Task: estimate the r²SCAN+rVV10 result for the (11$\bar{2}$0) surface plane of HgCd$_{4}$S$_{5}$ (R3m) (outermost layer HgCd$_{4}$S$_{5}$, subsurface HgCd$_{4}$S$_{5}$).
Answer: surface relaxation Δz of the outer Hg atoms (relative to the slab center, outward positive) -0.49 Å and surface relaxation Δz of the outer Cd atoms (relative to the slab center, outward positive) -0.47 Å

Q: What does DFT-r2SCAN give for the (101) surface plane of Fe$_{7}$Ir (P4/mmm) (outermost layer 2 Fe, subsurface 2 Fe and FeIr and, on the other side, outermost layer 2 Fe, subsurface FeIr)?
A: The γ$_{avg}$ is 2.68 J/m^2 and the mean tensile surface stress averaged over in-plane directions is 0.1 N/m.

Task: estimate the r²SCAN with HSE06 band edges result for Al$_{Si}$ in wurtz-stannite Ag$_{2}$ZnSiS$_{4}$.
Answer: (0/-) defect level above the top of the valence band 0.53 eV and (0/-) defect level below the bottom of the conduction band 2.01 eV

Q: What does r²SCAN+rVV10 give for neutral V$_{Si}$ in SiS$_{2}$ (P2$_{1}$/c) (Si-rich)?
A: The defect formation energy is 4.6 eV.

Task: estimate the DFT-r2SCAN result for the (100) tetragonal Rb3MnH5 surface (I4/mcm) (terminated by Rb over 2 H).
Answer: surface relaxation Δz of the outer Rb atoms (relative to the slab center, outward positive) -0.37 Å

Q: What does DFT-r2SCAN give for the (100) surface plane of C15b HfNi$_{5}$ (outermost layer 2 Ni, subsurface Hf)?
A: The vacuum work function is 4.6 eV.

Task: estimate the DFT-HSE06 result for the (110) surface plane of NaAlTe$_{2}$ (I4/mcm) (outermost layer a half-occupied layer of Na, subsurface Te, from the bulk band edges).
Answer: ionization energy 4.3 eV

Task: estimate the DFT-HSE06 result for Se vacancy in AgInTeSe (Cc).
Answer: (2+/0) defect level above the top of the valence band 0.23 eV and (2+/0) defect level below the bottom of the conduction band 0.69 eV

Task: estimate the DFT-r2SCAN result for the P$_{Si}$-Ge$_{Si}$ associate in beta-Si$_{3}$N$_{4}$ (remark: Ge_Si–P_Si(-3) has rearranged away from the named sites; some electrons of Ge_Si–P_Si(-3) may be the host's own).
Answer: (-/3-) defect level above the top of the valence band 4.36 eV

Task: estimate the r²SCAN+rVV10 with HSE06 band edges result for N$_{Se}$ in tetradymite-type Bi$_{2}$TeSe$_{2}$.
Answer: (3+/-) defect level above the top of the valence band 0.18 eV and (3+/-) defect level below the bottom of the conduction band 1.01 eV

Task: estimate the DFT-r2SCAN result for the (0001) surface plane of delafossite AgNiO$_{2}$ (R$\bar{3}$m) (outermost layer O, subsurface Ni).
Answer: vacuum work function 7.6 eV

Q: What does r²SCAN+rVV10 with HSE06 band edges give for Cr$_{Li}$ in Li$_{2}$In$_{2}$SiSe$_{6}$ (Cc) (site 4a at 0 0.1 0, in the growth that favours it most)?
A: The E$_{f}$(q = +3, E$_{F}$ = E$_{VBM}$) is -0.07 eV, the E$_{f}$(q = +2, E$_{F}$ = E$_{VBM}$) is -0.51 eV, the E$_{f}$(q = +1, E$_{F}$ = E$_{VBM}$) is -0.26 eV, the E$_{f}$(q = 0, E$_{F}$ = E$_{VBM}$) is 1.45 eV, the E$_{f}$(q = -1, E$_{F}$ = E$_{VBM}$) is 4.13 eV and the E$_{f}$(q = -2, E$_{F}$ = E$_{VBM}$) is 7.21 eV.